## YAl (space group Cmcm)
DFT (r2SCAN) results
site moments (Y): 0.11 μB

## Rb2NiNp3O12 (space group C2/m)
r2SCAN+U results
site moments (Ni): 1.68 μB

## CaW2O6 (space group C2/m)
r2SCAN+U results
site moments (W): 0.46 μB

## Cs4NaCd3F12 (space group Im-3m)
DFT (r2SCAN) results
site moments (Cd): 0.08 μB

## Co$_9$Ge$_4$B$_2$ (space group I$\bar{4}$2m)
DFT (r2SCAN) results
site moments (Ge): -0.03 μB
site moments (B): -0.05 μB

## CsCeS$_2$ (space group P6$_3$/mmc)
r2SCAN+rVV10 results
site moments (Ce): 0.99 μB

## La$_2$ScInO (space group P4/mmm)
DFT (r2SCAN) results
site moments (La): 0.05 μB
site moments (Sc): 0.13 μB

## Cr2P5O15 (space group P2/c)
r2SCAN+U results
site moments (Cr): 2.80 μB

## KNi$_2$S$_2$ (space group I4/mmm)
DFT (r2SCAN) results
site moments (Ni): 1.10 μB
site moments (S): 0.23 μB

## VTeSe$_4$ (space group C2/m)
r2SCAN+rVV10 results
site moments (V): 1.51 μB

## NiPdPtCu (space group I$\bar{4}$m2)
DFT (r2SCAN) results
site moments (Ni): 1.07 μB
site moments (Pd): 0.24 μB
site moments (Pt): 0.30 μB
site moments (Cu): 0.04 μB

## CuSO$_4$·3H$_2$O (space group Cc)
r2SCAN+U results
site moments (Cu): 0.77 μB

## Cr2P3TeO12 (space group Cc)
r2SCAN+U results
site moments (Te): 0.19 μB

## TiNbCrMn (space group F-43m)
DFT (r2SCAN) results
site moments (Ti): -0.51 μB
site moments (Nb): -0.48 μB
site moments (Cr): 1.73 μB
site moments (Mn): 1.18 μB

## NaLi2RuF6 (space group R3, #146)
DFT (r2SCAN) results
site moments (Ru): 0.65 μB

## Mn2CrGa (space group P4/mmm)
DFT (r2SCAN) results
site moments (Mn): 3.65 μB
site moments (Cr): -3.31 μB
site moments (Ga): -0.07 μB